| Formula | Space group | Case | Functional | Remark | Direct multiphonon capture cross-section at 300 K (hole capture at charge 0) [cm²] | Direct multiphonon capture cross-section at 150 K (hole capture at charge 0) [cm²] | Direct multiphonon capture cross-section at 450 K (hole capture at charge 0) [cm²] | Direct multiphonon capture coefficient at 300 K (hole capture at charge 0) [cm³/s] | Activation energy of the capture cross-section near 300 K (hole capture at charge 0) [eV] |
|---|---|---|---|---|---|---|---|---|---|
| wurtzite AlN | P63mc | Cr on Al's site, net spin 2 μB at charge +1 and 3 μB at charge 0 | HSE06 + one-dimensional multiphonon theory | the carrier changes its orbital on the way; other routes probably dominate; such values missed their lab check badly, and real capture can be far faster | 1.7e-23 | 1.3e-23 | 4.1e-23 | 1.6e-16 | 0.04 |